First-principles data

SrTe3 (P4/mbm) | TASK (remark: doubtful: the cell's symmetry or starting geometry may have kept it from a lower structure) | mean electron effective mass: 0.23 m_e
Al3NP2 (P-4m2) | PBEsol | mean electron effective mass: 0.18 m_e
Ca3In3S3ICl2 (Cm) | rVV10 (remark: doubtful) | mean electron effective mass: 1.11 m_e
Rb2Na2TiSe4 (C222) | r2SCAN+D3(BJ)-ATM (remark: doubtful) | mean electron effective mass: 2.09 m_e
BaBe2PAs (I4mm) | r2SCAN | mean electron effective mass: 0.51 m_e
SrLa2O4 (C2/m) | mTASK | mean electron effective mass: 1.72 m_e
TiMnRhSn (F-43m) | HISS | mean electron effective mass: 1.95 m_e
BeHgS2 (P-4m2) | LDA | mean electron effective mass: 0.16 m_e
Cu2TeI2Br4 (P-1) | rVV10 (remark: doubtful) | mean electron effective mass: 0.43 m_e
LiBa2AgP2 (P-6m2) | LDA | mean electron effective mass: 0.42 m_e
SrPbHf2O6 (Imm2) | r2SCAN | mean electron effective mass: 0.49 m_e
ordered Mg0.5Cd0.5O (R3m) | HSE06 | mean electron effective mass: 0.28 m_e
ZnGaAsO (Pca21) | r2SCAN | mean electron effective mass: 0.10 m_e
Ca2InSbO6 (C2/m) | r2SCAN+D3(BJ)-ATM | mean electron effective mass: 0.38 m_e
Ba4TeO3 (Pm-3m) | HSE06 | mean electron effective mass: 0.45 m_e
ordered AlAs0.25Sb0.75 (P3m1) | r2SCAN | mean electron effective mass: 0.14 m_e